First-principles data

With LDA, we obtain for In replacing Sn ($\mathrm{In_{Sn}}$) in SnGeSi$_{4}$ (space group P$\bar{3}$m1) (1 in 6) (remark: doubtful: it includes the strain energy of another functional's geometry) a substitution energy of 0.27 eV.
With HLE16, we obtain for a neutral Pt-on-Ni antisite defect ($\mathrm{Pt_{Ni}}$) (site 2 of 3) in PtNi$_{3}$O$_{6}$ (space group R3) (40-atom cell) (remark: doubtful) a total magnetic moment per cell of 0.003 μ_B and a maximum local spin moment of 1.411 μ_B.
With r2SCAN, we obtain for Zn replacing In ($\mathrm{Zn_{In}}$) (next to 12 Cu, 3 Hf and 1 In) in HfCu$_{8}$In$_{3}$ (space group Cm) (1 in 9) a DOS near E$_{F}$ (about ±0.4 eV) of 0.231 states/eV per atom.
With SOGGA11, we obtain for a neutral N vacancy ($\mathrm{V_{N}}$) (site 2 of 4) in InAlN$_{2}$ (space group Pmn2$_{1}$) (32-atom cell, from the pure elements) (remark: doubtful: it includes the strain energy of another functional's geometry) a defect formation energy of 1.47 eV.
Calculations on RbMgCrBr$_{6}$ (space group P312) with PET-OMat-S (machine-learned potential) yield a ΔH$_{f}$ of -1.39 eV atom⁻¹.
With PBEsol, we obtain for a (100) slab of Y$_{2}$Pd$_{2}$In (space group P4/mbm) (3.8 Å film) a theoretical band gap of 0.00 eV.
With r2SCAN, we obtain for Hf4Ti2SiGe3 (space group Cm) a density ρ of 9.760 g cm⁻³, an average nearest-neighbor distance ⟨d$_{NN}$⟩ of 2.582 Å, an a-axis lattice constant of 10.96 Å, a length of lattice vector b of 3.805 Å, a c lattice constant of 9.802 Å and an angle between the a and c axes of the conventional cell of 118.5 °.
With HSE06, we obtain for a (001) slab of LaIrGe (space group P2$_{1}$3) (12.9 Å film) (remark: doubtful: it includes the strain energy of another functional's geometry) a specific surface energy of 1.36 J m-2.
Calculations on a (110) slab of Co$_{2}$PtNiAl$_{2}$ (space group P4mm) (3.9 Å film) with PBEsol yield a DOS near E$_{F}$ (about ±0.2 eV) of 1.189 states/eV per atom, a degree of spin polarisation around E$_{F}$ of -48.79 % and a maximum local spin moment of 1.179 μ_B.
Calculations on Ge replacing N ($\mathrm{Ge_{N}}$) in SiC$_{2}$N$_{4}$ (space group Pn$\bar{3}$m) (1 in 16) with r2SCAN+rVV10 yield a substitution energy of 5.30 eV.
With vdW-DF2, we obtain for the (100) surface of CuCd2InS4 (space group I-42m) (14.1 Å film) a conduction band minimum below the vacuum level of 4.63 eV.
With r2SCAN, we obtain for a (001) slab of NiCu$_{3}$ (space group Pmmn) (12.9 Å film) an average nearest-neighbor distance ⟨d$_{NN}$⟩ of 2.465 Å, a geometric slab thickness excluding atomic radii of 11.28 Å and a minimum nearest-neighbour distance of 2.426 Å.
With r2SCAN+SOC, we obtain for a (110) slab of SrY$_{4}$Rh$_{5}$ (space group P4/mmm) (9.6 Å film) (remark: doubtful) a DOS near E$_{F}$ (about ±0.2 eV) of 0.600 states/eV per atom.
With SG4, we obtain for the (010) surface of Zn2SeTe (space group Cm) (4.1 Å film) a theoretical band gap of 2.48 eV. In the lab, bulk ZnSe0.5Te0.5 (alloy, F-43m) shows a band gap of 2.12 eV.
With r2SCAN, we obtain for a neutral In self-interstitial ($\mathrm{In_{i}}$) in Sr$_{8}$In$_{2}$P (space group P$\bar{1}$) (33-atom cell) a largest displacement magnitude among host-lattice atoms of 0.163 Å.
With vdW-DF3-opt2, we obtain for Pd replacing Rh ($\mathrm{Pd_{Rh}}$) in Hf$_{2}$RhNiCu$_{2}$Al$_{2}$ (space group P$\bar{4}$m2) (1 in 4) a DOS near E$_{F}$ (about ±0.4 eV) of 0.494 states/eV per atom.
With HSE06, we obtain for a (101) slab of V$_{5}$Cr$_{4}$Zn (space group P4/mmm) (11.4 Å film) a theoretical band gap of 0.00 eV.
Calculations on CsLi$_{2}$H$_{3}$O$_{3}$ (space group P2$_{1}$/m) with HSE06 yield a theoretical maximum bandgap in the neighbourhood of the Fermi energy of 5.915 eV and a theoretical electronic gap between occupied and empty levels of 5.915 eV.
Calculations on Sb replacing Zr ($\mathrm{Sb_{Zr}}$) in rock-salt zirconium mononitride (1 in 16) with HISS yield a DOS near E$_{F}$ (about ±0.4 eV) of 0.256 states/eV per atom.
With r2SCAN, we obtain for a neutral Fe vacancy ($\mathrm{V_{Fe}}$) (site 4 of 4) in Sc$_{3}$TiFe$_{8}$ (space group R3m) (36-atom cell, from the pure elements) (remark: doubtful) a defect formation energy of 2.77 eV.
Calculations on a (010) slab of HgZn$_{2}$Se$_{3}$ (space group Cc) (12.3 Å film) with r2SCAN+rVV10 yield a conduction band minimum below the vacuum level of 4.41 eV.
Calculations on a (010) slab of KNaPdS$_{2}$ (space group Cmc2$_{1}$) (5.5 Å film) with HSE06 yield a theoretical min. direct gap of 2.493 eV.
With r2SCAN, we obtain for a (100) slab of Cu$_{7}$Al$_{3}$ (space group C2/m) (12.8 Å film) an average nearest-neighbor distance ⟨d$_{NN}$⟩ of 2.500 Å, a geometric slab thickness excluding atomic radii of 11.31 Å and a minimum nearest-neighbour distance of 2.436 Å.
With PBEsol, we obtain for a neutral B vacancy ($\mathrm{V_{B}}$) in NaBH$_{3}$ (space group P$\bar{1}$) (60-atom cell) a total magnetic moment per cell of 1 μ_B and a maximum local spin moment of 0.025 μ_B.
Calculations on KSrBrI2 (space group Cmcm) with HISS yield a theoretical maximum bandgap in the neighbourhood of the Fermi energy of 5.069 eV and a theoretical electronic gap between occupied and empty levels of 5.069 eV.
With BEEF-vdW, we obtain for VCr4Mo2 (space group C2/m) a DOS near E$_{F}$ (about ±0.4 eV) of 0.694 states/eV per atom and a ΔE$_{mix}$ vs. R$\bar{3}$m VMo$_{6}$ and R$\bar{3}$m VCr$_{6}$ of 47.80 meV atom⁻¹.
Calculations on Zr$_{2}$TiNbN$_{4}$ (space group P4mm) with r2SCAN+SOC yield a DOS near E$_{F}$ (about ±0.2 eV) of 0.356 states/eV per atom.
Calculations on a (110) slab of Sc$_{4}$ZrPd$_{5}$ (space group P4/mmm) (9.1 Å film) with BLYP (remark: doubtful: it includes the strain energy of another functional's geometry) yield a specific surface energy of 0.95 J m-2.
With LDA, we obtain for Ga substituting for Si in Ti10Ge3Si3 (space group P-62m) (1 in 6) a DOS near E$_{F}$ (about ±0.4 eV) of 0.758 states/eV per atom.
With HSE06, we obtain for Hf$_{2}$AlGa$_{5}$ (space group Cmmm) a DOS near E$_{F}$ (about ±0.4 eV) of 0.229 states/eV per atom.
With r2SCAN+rVV10, we obtain for Bi replacing Sn ($\mathrm{Bi_{Sn}}$) (site 1 of 2) in BeZnSn$_{2}$As$_{4}$ (space group I$\bar{4}$) (1 in 10) a total magnetic moment per cell of 1 μ_B and a maximum local spin moment of 0.097 μ_B.
Calculations on AuAsTe (space group C2/m) with PET-MAD-S 1.6 (machine-learned potential) (remark: without LO-TO splitting) yield a highest optical phonon frequency at Γ of 195 1/cm.